First-principles data

PBEsol predicts that PtPdSe4 (P21/c) (-0.8% uniaxial deformation along [001]) has an energy difference ΔE with respect to the unstrained lattice of 0.809 meV atom⁻¹ and a tension-positive uniaxial stress of -1.425 GPa.
r2SCAN+D3(BJ) predicts that Na4SeSO8 (F222) (-3.6% uniaxial deformation along [100]) has an energy difference ΔE with respect to the unstrained lattice of 3.997 meV atom⁻¹ and a tension-positive uniaxial stress of -2.807 GPa.
SevenNet-l3i5 (machine-learned potential) gives SrHfCu10 (P6/mmm) (ε_biax = +1.5% in the (10-10) plane) an energy difference ΔE with respect to the unstrained lattice of 3.144 meV atom⁻¹ and an avg. in-plane stress (+ = tension) of 2.211 GPa.
PET-OMAD-S (machine-learned potential) predicts that rhombohedral nickel subsulfide (-0.8% uniaxial deformation along [11-20]) has an energy difference ΔE with respect to the unstrained lattice of 0.387 meV atom⁻¹ and a tension-positive uniaxial stress of -1.232 GPa.